First-principles data

Sc2GaAlO6 [Cm, No. 8], -1.5% uniaxial strain along [100], other dimensions held by MACE-MPA-0 (machine-learned potential) -> strain-induced change in total energy 1.353 meV per atom, uniaxial stress (tension positive) -2.623 GPa
ordered GaP0.5Sb0.5 [R3m, No. 160], +1% biaxial strain in the (0001) plane by RPBE -> density of states N(E) averaged over approximately EF ± 0.2 eV 0.042 states/eV per atom
CrMo5N6 [P-3m1, No. 164] by PET-OMat-S (machine-learned potential) -> Voigt–Reuss–Hill shear modulus 199.3 GPa, polycrystalline Young's modulus (Hill) 494.0 GPa, C11 477.3 GPa, C12 165.4 GPa, C13 231.4 GPa, C33 714.2 GPa
Ni2TlAl [P4/mmm, No. 123] by MACE-MPA-0 (machine-learned potential) -> C44 69.23 GPa, polycrystalline Poisson's ratio ν (Hill average) 0.355, aggregate compressional wave velocity VP 4.261 km/s, polycrystalline shear wave velocity 2.018 km/s, θD from elastic constants 277.2 K
Sr2ZrSnO6 [P4/mbm, No. 127] by PBE (remark: doubtful) -> orientationally averaged effective hole mass (harmonic average) 2.312 m₀
VSn2S4Se2 [P3m1, No. 156] by HSEsol -> largest on-site spin moment 1.235 Bohr magnetons
ordered GeS0.5Se0.5 [Pmn21, No. 31], +1.5% biaxial strain in the (010) plane by rev-vdW-DF2 -> longest Ge–X distance (X = first-shell neighbor) 2.599 Å, ε⊥ (normal to the (010) plane) -0.643 %
Ti2AgZn [P4/mmm, No. 123] by PBEsol -> density of states N(E) averaged over approximately EF ± 0.2 eV 1.267 states/eV per atom, ⟨vF⟩ 2.946 10⁵ m/s, spin polarization P close to the Fermi level -2.59 %, largest on-site spin moment 0.068 Bohr magnetons
BaAu2Se2 [I4/mmm, No. 139] by PBE+D3(BJ) (remark: doubtful: it includes the strain energy of another functional's geometry) -> ΔEf -0.65 eV atom⁻¹
NaLiMg2F6 [Amm2, No. 38], +2% biaxial strain in the (100) plane by PET-OMat-S (machine-learned potential) -> strain-induced change in total energy 3.112 meV per atom, mean in-plane stress σ∥ (positive = tensile) 2.139 GPa
TiAgGe [I4/mmm, No. 139] by PET-OMat-S (machine-learned potential) -> ΔEf -0.25 eV atom⁻¹
LiGaSSe, two-dimensional (2D) nanosheet, on the lattice of InGaSSe by r2SCAN+D3(BJ) -> calculated energy gap 0.43 eV
CrCo2Al [Fm-3m], +2.4% biaxial strain in the (001) plane by PBEsol -> calculated energy gap 0.00 eV; vs experiment: unstrained CrCo2Al (L2_1, Fm-3m): band gap = 0 eV (metallic, no gap)
ZrNbTi2O8 [C222, No. 21], +2.4% biaxial strain in the (010) plane, other dimensions held by PBE (remark: doubtful) -> spin polarization P close to the Fermi level 48.82 %, largest on-site spin moment 0.291 Bohr magnetons, strain-induced change in total energy 17.78 meV per atom
Ta2N2PBr [Pc] by PBE -> ΔEf -0.64 eV atom⁻¹
ordered Al0.5In0.5N [R-3m, No. 166] by PBE -> mean atomic volume 10.8 Å³ per atom